Calculations on B₂AlAsSb₂(112̄0) (P3m1) (3.8 Å slab) with DFT (r2SCAN) yield an electron affinity χ of 4.02 eV.
With DFT-PBE, we obtain for a 2D sheet of PtSnS₄ (P2/m) (1 ML) an electron affinity χ of 4.87 eV.
With DFT-PBE, we obtain for a (001)-oriented surface of rutile (titanium dioxide) (4.5 Å slab) an electron affinity χ of 4.06 eV. Experiment gives TiO2 (rutile, P42/mnm) an electron affinity of 3.9 eV (approximate).
With DFT (LDA), we obtain for a (100) film of YPO4 (about 10 Å thick, with S for the outermost O) an electron affinity χ of 2.74 eV.
With DFT (r2SCAN), we obtain for silica(110) (I4̄) (6.3 Å slab) an electron affinity χ of 4.50 eV. Experimentally, SiO2 (phase not stated) has an electron affinity of 0.9 eV.
Calculations on the (010) surface of Na3PN2O6 (Imm2) (5.2 Å film) with revPBE yield an electron affinity χ of 2.28 eV.
With DFT-PBE, we obtain for the (11-20) surface of Pb2SeTe (R-3m) (4.4 Å film) an electron affinity χ of 3.38 eV.
With PBE0@PBE, we obtain for ordered Sn₀.₅Ge₀.₅O₂(010) (P2₁/c) (4.7 Å slab) an electron affinity χ of 5.71 eV.
Calculations on AlGaInSb₃(112̄0) (P3m1) (8.9 Å slab) with PBE+D3 yield an electron affinity χ of 3.75 eV.
Calculations on ruthenium ditelluride(001) (Pa3̄) (9.6 Å slab) with DFT (r2SCAN) yield an electron affinity χ of 4.29 eV.
With HSE06@PBE, we obtain for a 2D sheet of α-molybdenum(VI) oxide (Pnma) (2-layer) an electron affinity χ of 6.30 eV. Experiment gives MoO3 (Pnma) an electron affinity of 6.4 eV.
With HSE06@PBE, we obtain for a (110) film of MgZnO2 (about 8 Å thick ({100} on the underlying cubic axes)) an electron affinity χ of 2.88 eV.